Simulation summary

Crystal  Symmetry  System  Method  Remark  Result
(105) GdAl₄ surface  Imma  -  DFT-r2SCAN  -  surface energy γ 1.22 J/m²
Pt₂InSe₃  P3̄m1  -  r2SCAN+rVV10  -  bulk modulus K 63 GPa
La₁₇Sn₆MoO₃₆  P1  -  DFT-r2SCAN  the magnetic order is undecided  maximum local magnetic moment 1.52 μB; volume magnetization μ_0M 0.03 T; lowest energy among non-FM spin configurations, referenced to FM 0.0 meV per magnetic atom
GaZr₄N₃  P6₃/mmc  dilute Pb impurity  DFT-r2SCAN  -  dissolution energy of lead -0.20 eV; solution energy of Pb at the solubility limit 0.03 eV; relaxation volume of the Pb solute 6.4 Å3